Task: estimate the LAK on r2SCAN geometries result for an O vacancy (charge +1; the missing O was bonded to 1 Ga and 2 Zn; nearest metals Ga at 1.8 Å, Zn at 2.0 Å, Zn at 2.8 Å, Zn at 3.0 Å and Zn at 3.3 Å) in non-crystalline In–Ga–Zn oxide with [In]:[Ga]:[Zn] = 2:1:1 (remark: not checked against measurements; a learned potential made the glass; this form is never the stable one in HSE06).
Answer: standard deviation of the whole ESR pattern from In, Ga and H hyperfine splittings 92.5 mT, standard deviation of the whole ESR pattern from In, Ga and H hyperfine splittings (without the nucleus that adds most) 8.4 mT and participation ratio of the spin (as a share of a cell of about 170 atoms) 0.033